Calculated properties

H/Ge(110), reaction H* + H* → H2(g) (recombinative desorption) at two bonded surface atoms (Ge-H and Ge-H), surface cell area 1.36 nm² by HSE06-D3(BJ)//r2SCAN+rVV10 with a ωB97M-V cluster correction (remark: not checked against measurements) -> energy change of reaction, final state = separated products 1.49 eV, ΔE$_r$ to the adsorbed product state, prior to desorption 1.40 eV, E$_{des}$ (product) 0.08 eV
the reaction CH3CHCH2* → CH3CCH2* + H* on Cu(111) by r2SCAN+rVV10//rev-vdW-DF2 (remark: not checked against measurements) -> energy change of the surface reaction, each species adsorbed on its own 0.65 eV
CH$_3$CH(CH$_3$)NCHCHNC(CH)CH$_3$* dissociation to CH$_3$CH(CH$_3$)NCCHNC(CH)CH$_3$* + H* on the CoAl(110) surface exposing both Al and Co by RPBE//rev-vdW-DF2 (remark: not checked against measurements; the program warned about an electronic state) -> energy change of the surface reaction, each species adsorbed on its own -0.47 eV
reaction Ir(EtCp)(CO)2* + H* → Ir(CO)2* + EtCpH* on Ir(111), EtCpH: 1-ethylcyclopentadiene by rev-vdW-DF2 (remark: this method puts whole depositions too far uphill) -> energy change of the surface reaction, each species adsorbed on its own 0.17 eV
CH$_3$C(CH)O* dissociation to CH$_3$CCH* + O* on the TiN(100) surface exposing both N and Ti by optB88-vdW//rev-vdW-DF2 (remark: not checked against measurements) -> energy change of the surface reaction, each species adsorbed on its own 1.04 eV
the reaction Al(Me-amd)(CH3)2* → Al(Me-amd)(CH3)* + CH3* on Al/Sc-terminated Al3Sc(111), Me-amd: N,N'-dimethylacetamidinate by optB88-vdW//rev-vdW-DF2 (remark: this method puts whole depositions too far uphill) -> energy change of the surface reaction, each species adsorbed on its own -0.15 eV
a-InGaZnO$_4$ with 6.9 OH/nm², reaction O-H* + O-AlMe2* → (O)2AlMe* + CH4 (later ligand exchange; following O-H* + AlMe3 → O-AlMe2* + CH4; the grafted Al is bonded to one O and one OH of the surface), surface cell area 1.16 nm² by rev-vdW-DF2//r2SCAN+rVV10 (remark: not checked against measurements; one patch of a glass that a learned potential made) -> energy change of reaction, final state = separated products -0.61 eV, ΔE$_r$ to the adsorbed product state, prior to desorption -0.73 eV, E$_{des}$ (product) 0.12 eV
elementary step SiBrI$_3$* + * → SiI$_3$* + Br* on C54-TiSi$_2$(111) with Si termination by optB88-vdW//rev-vdW-DF2 (remark: not checked against measurements) -> energy change of the surface reaction, each species adsorbed on its own -1.05 eV
the reaction H2O* + I* → HI* + OH* on Mo(321) by r2SCAN+rVV10//rev-vdW-DF2 (remark: not checked against measurements) -> energy change of the surface reaction, each species adsorbed on its own 0.84 eV
cleavage of CH3NCC(CH2)O* into CH3NC* and CH2CO* on δ-Ni2Si(100) terminated by Ni (axis convention b < a < c) by r2SCAN+rVV10//rev-vdW-DF2 (remark: not checked against measurements) -> energy change of the surface reaction, each species adsorbed on its own 0.13 eV
bond scission of adsorbed CH$_3$CN that gives CH$_2$CN* and H* on nickel (111) by optB88-vdW//rev-vdW-DF2 (remark: not checked against measurements) -> energy change of the surface reaction, each species adsorbed on its own 0.42 eV
H/Si(001)-(2×1), H-covered everywhere but the reaction site, reaction SiH2(g) → SiH2* (addition to dangling bonds; the Si atom bridges the two sites) at the two atoms of one dimer (bare Ge and bare Ge), surface cell area 2.36 nm² by rev-vdW-DF2//r2SCAN+rVV10 (remark: not checked against measurements; a structure isn't fully relaxed) -> energy change from the separated reactants to the product, at the best site located -2.98 eV
dissociation of adsorbed SiBrI into SiBr* and I* on Si-terminated NbSi$_2$(10$\bar{1}$2) by r2SCAN+rVV10//rev-vdW-DF2 (remark: not checked against measurements) -> energy change of the surface reaction, each species adsorbed on its own -1.12 eV
Si(100)-(2×1), with one H on each dimer atom, etch step (*Si)2(*SiH)SiBr + HBr(g) → (*Si)2SiBr2 + *SiH2 (HBr breaking the Si-Si dimer bond), 1.18 nm² cell by rev-vdW-DF2//r2SCAN+rVV10 (remark: not checked against measurements) -> E$_{rxn}$ (product minus isolated reactants) -0.56 eV
amorphous SiO$_2$ with one OH group per six Si atoms (Si$_{36}$O$_{75}$H$_6$ model), reaction Si-OH + HCl → Si-Cl + H2O of one molecule with one Si-OH bond, one site selected for low TS energy, d(Si–O) = 1.61 Å, ∠Si–O–H = 125°, attacked Si with 4 O neighbors, leaving O with 1 H and 1 Si by r2SCAN on r2SCAN+rVV10 geometries (remark: the same calculation in r2SCAN+rVV10 missed its lab check on reaction energies; the glass is a bond-switching model) -> ΔE$_{rxn}$ (vs. free molecule + empty glass, by-product removed to the gas phase, negative = favourable) 0.47 eV
amorphous Si$_3$N$_4$ film surface with NH$_2$ and NH site densities of 4.3 and 4.3 nm⁻², respectively, reaction Ru(chd)(CO)3 → Ru(chd)(CO)2* + CO (Ru(chd)(CO)3 = tricarbonyl(1,3-cyclohexadiene)ruthenium) at a full inhibitor layer of acetylacetone (enol) (bound by Hacac + NH2* → C5H7O2* + NH3; 3.4 per nm²), less one molecule per cell,, 1.16 nm² surface unit cell by r2SCAN+rVV10 (remark: not checked against measurements; its edge-sharing tetrahedra may be unusually reactive; one patch of a glass that a learned potential made; the slab has a lower form) -> reaction energy from the separated reactants to the adsorbed products 1.62 eV, overall reaction energy, separated reactants to separated products 1.53 eV